Calculated properties

## ZnGa4Al5 [P2/m], (110) surface, 8.1 Å film
HSE06 results
calculated band-gap energy: 0.00 eV

## MgZnSnO4 (magnesium zinc tin oxide) [Cm]
optB88-vdW results
calculated HOMO-LUMO gap: 0.412 eV

## MnAl intermetallic [Pm-3m]
PBEsol results
N(E) within ~0.4 eV of E_F: 0.994 states/eV per atom
spin polarization near the Fermi level: -75.88 %
largest on-site spin moment: 1.844 μB
magnetocrystalline anisotropy K per atom (K > 0 for an easy axis): 0.000 meV atom⁻¹
MAE density (easy axis if positive): 0.000 MJ/m³
orbital moment m_orb of the most strongly magnetic element: 0.040 μB
experiment: MnAl (phase not stated): magnetic anisotropy constant 1.7 MJ/m³ (298 K); MnAl (τ, P4/mmm): ordered moment 1.94 μB (for Mn)

## NaTaN2 (sodium tantalum nitride) [I-42d], (110) facet, 7.5 Å slab
TASK results
calculated E_g (direct): 2.584 eV

## IrNi5 intermetallic [P-62m], (10-10) facet, 3.8 Å slab
PBEsol results
WF: 4.62 eV

## Sr2Cu intermetallic [C2/m], neutral vacant Cu site, Cu-rich environment, 36 atoms per supercell
HSE06 results
remark: doubtful: it includes the strain energy of another functional's geometry
energy of formation: 0.48 eV

## AgCuGa4 intermetallic [P4/mmm], (101) facet, 6.8 Å slab
HSE06 results
remark: doubtful: the cells may differ in a second way, such as a distortion that only some of them made, so their differences needn't come from the stated change
WF: 4.20 eV

## CLiN [Pnma], (010) facet, 9.1 Å slab
PBEsol+D3(BJ) results
calculated E_g (direct): 6.014 eV

## ClIRb [P-1], (100) facet, 4.6 Å slab
HSE06 results
electron affinity χ: 3.12 eV

## AgC2N3 [Pnma], Mo on the Ag site, 1/8 substitution
SCAN+rVV10 results
total spin magnetic moment of the cell: 4.999 μB

## BaGa3 intermetallic [P63/mmc], (10-11) facet, 14.5 Å slab
HISS+SOC results
remark: doubtful: this k-mesh is coarse for a metal
WF: 3.60 eV

## PtAuAg2 [C2/m], (010) surface, 8.5 Å film
r2SCAN results
remark: doubtful
N(E) within ~0.2 eV of E_F: 0.384 states/eV per atom